Computed values

Task: estimate the r2SCAN+rVV10 result for the reaction AlMe2(OiPr) → AlMe(OiPr)* + Me* (dissociative adsorption) on pristine amorphous InGaZnO4 (1.16 nm² cell) (remark: one patch of a glass that a learned potential made).
Answer: Al-O distance at the transition state (a bond that the reaction forms) 1.71 Å, C-Zn distance at the transition state (a bond that the reaction forms) 2.11 Å, Al-C distance at the transition state (a bond that the reaction breaks) 2.19 Å and lower bound on the transition state's imaginary frequency 395 cm-1

Task: estimate the r2SCAN+rVV10 result for the reaction O-AlMe2* + tBuOH → O-AlMe(OtBu)* + CH4 (co-reactant's ligand exchange; following O-H* + AlMe3 → O-AlMe2* + CH4; the grafted Al is bonded to one O and one OH of the surface) on α-cristobalite SiO2(101) with a single-silanol density of 4.9 nm⁻² (1.63 nm² cell).
Answer: Al-O distance at the transition state (a bond that the reaction forms) 1.88 Å, H-O distance at the transition state (a bond that the reaction forms) 1.39 Å, H-C distance at the transition state (a bond that the reaction forms) 1.39 Å, O-H distance at the transition state (a bond that the reaction breaks, shorter of two) 1.08 Å, O-H distance at the transition state (a bond that the reaction breaks, longer of two) 1.26 Å and Al-C distance at the transition state (a bond that the reaction breaks) 2.05 Å